First-principles data

PdAl4Si (space group R-3m) was studied in r²SCAN, where its Pd 4d projected DOS at the Fermi level (states/eV per Pd atom) equals 0.080, its Al 3p projected DOS at the Fermi level (states/eV per Al atom) equals 0.25 and its Si 3p projected DOS at the Fermi level (states/eV per Si atom) equals 0.17.
Within r²SCAN, Ho3Os (space group Pnma) is found to have a Ho 5d projected DOS at the Fermi level (states/eV per Ho atom) of 0.61 and an Os 5d projected DOS at the Fermi level (states/eV per Os atom) of 0.25.
CaZrPt (space group P4/nmm) was studied in r²SCAN, where its Ca 3d projected DOS at the Fermi level (states/eV per Ca atom) equals 0.48, its Zr 4d projected DOS at the Fermi level (states/eV per Zr atom) equals 0.92 and its Pt 5d projected DOS at the Fermi level (states/eV per Pt atom) equals 0.12.
Within r²SCAN, Sc5Zr5Sn6 (space group Amm2) is found to have a Sc 3d projected DOS at the Fermi level (states/eV per Sc atom) of 0.72, a Zr 4d projected DOS at the Fermi level (states/eV per Zr atom) of 0.60, a Sn 5s projected DOS at the Fermi level (states/eV per Sn atom) of 0.003 and a Sn 5p projected DOS at the Fermi level (states/eV per Sn atom) of 0.053.
CaAuSi (space group Imm2) was studied in r²SCAN, where its Ca 3d projected DOS at the Fermi level (states/eV per Ca atom) equals 0.32, its Au 5d projected DOS at the Fermi level (states/eV per Au atom) equals 0.041 and its Si 3p projected DOS at the Fermi level (states/eV per Si atom) equals 0.17.
Within r²SCAN, Pd5Ag4Au (space group P4/mmm) is found to have a Pd 4d projected DOS at the Fermi level (states/eV per Pd atom) of 0.47, an Ag 4d projected DOS at the Fermi level (states/eV per Ag atom) of 0.057 and an Au 5d projected DOS at the Fermi level (states/eV per Au atom) of 0.12.
Within r²SCAN, V5Ru6Ge (space group P2/m) is found to have a V 3d projected DOS at the Fermi level (states/eV per V atom) of 0.72, a Ru 4d projected DOS at the Fermi level (states/eV per Ru atom) of 0.33, a Ge 4s projected DOS at the Fermi level (states/eV per Ge atom) of 0.024 and a Ge 4p projected DOS at the Fermi level (states/eV per Ge atom) of 0.097.
ScRh6Ge4 (space group P-6m2) was studied in r²SCAN, where its Sc 3d projected DOS at the Fermi level (states/eV per Sc atom) equals 0.45, its Rh 4d projected DOS at the Fermi level (states/eV per Rh atom) equals 0.42, its Ge 4s projected DOS at the Fermi level (states/eV per Ge atom) equals 0.049 and its Ge 4p projected DOS at the Fermi level (states/eV per Ge atom) equals 0.14.
Within r²SCAN, AmPt (space group Cmcm) is found to have an Am 6d projected DOS at the Fermi level (states/eV per Am atom) of 0.25, an Am 5f projected DOS at the Fermi level (states/eV per Am atom) of 1.87 and a Pt 5d projected DOS at the Fermi level (states/eV per Pt atom) of 0.33.
Within r²SCAN, TiCo2 (space group P63/mmc) is found to have a Ti 3d projected DOS at the Fermi level (states/eV per Ti atom) of 1.17 and a Co 3d projected DOS at the Fermi level (states/eV per Co atom) of 0.88.
Within r²SCAN, Pd5Ag2Zn (space group I4/mmm) is found to have a Pd 4d projected DOS at the Fermi level (states/eV per Pd atom) of 0.79, an Ag 4d projected DOS at the Fermi level (states/eV per Ag atom) of 0.065 and a Zn 3d projected DOS at the Fermi level (states/eV per Zn atom) of 0.004.
SrAs2P (space group C2/m) was studied in r²SCAN, where its Sr 4d projected DOS at the Fermi level (states/eV per Sr atom) equals 0.007, its As 4s projected DOS at the Fermi level (states/eV per As atom) equals 0.001, its As 4p projected DOS at the Fermi level (states/eV per As atom) equals 0.017 and its P 3p projected DOS at the Fermi level (states/eV per P atom) equals 0.006.